Calculated properties

At the PBEsol + Landauer transport level, S at the asymmetric 52.2° grain boundary (3 -4 0)/(2 -11 10) (Σ75) in fcc Cu (lowest-energy solute arrangement identified, 8.34 per nm²) (remark: the same calculation in r2SCAN missed its lab check on pure metals' clean boundaries; the solute changed the boundary's structure; a lower structure may exist) shows a specific resistance added to the clean boundary's of 1.157 fΩ m², a specific resistance of 1.35 fΩ m², a mean electron reflection probability of 61.3 % and a Landauer conductance per area of 0.4529 ×10¹⁵ S/m². At the LAK + Landauer transport level, the Σ7(321)[-111] symmetric tilt GB of CsCl-type NiAl with Cl replacing Ni (1.09 solute atoms/nm²) (remark: the same calculation in r2SCAN missed its lab check on pure metals' clean boundaries; may not be converged) shows a specific resistance added to the clean boundary's of 0.017 fΩ m², a specific resistance of 0.808 fΩ m², a mean electron reflection probability of 45.7 % and a Landauer conductance per area of 0.5659 ×10¹⁵ S/m². According to PBEsol + Landauer transport, asymmetric Σ17 GB (1 -5 5)∥(-7 -1 1) in bcc Mo, θ = 61.9°, with O on an interstitial site (position 2 in the MLIP stability order of 60 sites (most stable = 1), coverage of 0.71 solute atoms per nm²) (remark: the same calculation in r2SCAN missed its lab check on pure metals' clean boundaries) has a specific resistance added to the clean boundary's of 0.052 fΩ m², a specific resistance of 0.951 fΩ m², a mean electron reflection probability (incident from the (1 -5 5) grain) of 53.0 %, a mean electron reflection probability (incident from the (-7 -1 1) grain) of 55.3 % and a Landauer conductance per area of 0.5698 ×10¹⁵ S/m². At the LAK + Landauer transport level, the Σ3 (112) symmetric tilt grain boundary about the [1-10] axis in CsCl-type RuAl, with S substituting for Ru (1.15 solute atoms/nm²) (remark: the same calculation in r2SCAN missed its lab check on pure metals' clean boundaries; may not be converged) shows a specific resistance added to the clean boundary's of 0.278 fΩ m², a specific resistance of 0.975 fΩ m², a mean electron reflection probability of 57.1 % and a Landauer conductance per area of 0.5855 ×10¹⁵ S/m². At the r2SCAN + Landauer transport level, F at the (10-11)[1-210] symmetric tilt grain boundary in hcp Ru (taking the place of ruthenium atoms, 1.52 solute atoms per square nanometre) (remark: this method missed its lab check on pure metals' clean boundaries; may not be converged) shows a specific resistance added to the clean boundary's of 0.241 fΩ m², a specific resistance of 0.525 fΩ m², a mean electron reflection probability of 46.0 % and a Landauer conductance per area of 0.8770 ×10¹⁵ S/m². At the LAK + Landauer transport level, a (111) twin grain boundary in MnP-type NiSi decorated with interstitial O atoms (2.63 solute atoms/nm²) (remark: the same calculation in r2SCAN missed its lab check on pure metals' clean boundaries; may not be converged) shows a specific resistance added to the clean boundary's of 0.36 fΩ m², a specific resistance of 1.99 fΩ m², a mean electron reflection probability of 54.7 % and a Landauer conductance per area of 0.2750 ×10¹⁵ S/m². At the LAK + Landauer transport level, Cu at the Σ7 (321) symmetric tilt boundary with a [-111] tilt axis in fcc rhodium (taking the place of rhodium atoms, 3.7 solute atoms per square nanometre) (remark: the same calculation in r2SCAN missed its lab check on pure metals' clean boundaries; may not be converged) shows a specific resistance added to the clean boundary's of -0.053 fΩ m², a specific resistance of 0.441 fΩ m², a mean electron reflection probability of 50.6 % and a Landauer conductance per area of 1.148 ×10¹⁵ S/m². According to r2SCAN + Landauer transport, the Σ5 (210) symmetric tilt grain boundary about the [001] axis in L12 Al$_{3}$Sc, with Si substituting for Al (0.89 solute atoms/nm²) (remark: this method missed its lab check on pure metals' clean boundaries; may not be converged) has a specific resistance added to the clean boundary's of 0.080 fΩ m², a specific resistance of 1.61 fΩ m², a mean electron reflection probability of 48.2 % and a Landauer conductance per area of 0.2984 ×10¹⁵ S/m². According to PBEsol + Landauer transport, substitutional Cl on Si sites at the (131) twin boundary in C54 TiSi$_{2}$ (solute loading 1.37 atoms nm⁻², a the shortest axis, c the longest) (remark: the same calculation in r2SCAN missed its lab check on pure metals' clean boundaries; may not be converged) has a specific resistance added to the clean boundary's of 0 fΩ m², a specific resistance of 1.92 fΩ m², a mean electron reflection probability of 54.5 % and a Landauer conductance per area of 0.2838 ×10¹⁵ S/m². At the r2SCAN + Landauer transport level, a symmetric [1-10] tilt grain boundary on the (112) plane of C11b MoSi$_{2}$ containing Al in place of Si (2.44 solute atoms/nm²) (remark: this method missed its lab check on pure metals' clean boundaries; may not be converged; sensitive to the cell, as the crystal has few channels) shows a specific resistance added to the clean boundary's of 12.7 fΩ m², a specific resistance of 27.5 fΩ m², a mean electron reflection probability of 78.1 % and a Landauer conductance per area of 0.02841 ×10¹⁵ S/m².